| Compound | Case | Functional | Remark | ¹⁷O quadrupole coupling C_Q (eQV_zz/h) [MHz] |
|---|---|---|---|---|
| amorphous InGaZnO4 of low density (5.24 g/cm³) | O atom (bonded to 2 In and 1 Zn; to 3 In without the defect; 2.59 Å from the defect) at an O vacancy holding one H (charge +1; as H on metal; the missing O was bonded to 1 In and 2 Zn; nearest metals In at 1.9 Å, Zn at 2.2 Å, Zn at 2.3 Å, Zn at 3.3 Å and In at 4.1 Å) | LAK on r2SCAN geometries | such values missed their lab check; a learned potential made the glass; includes a lasting rearrangement of the glass | 5.61 |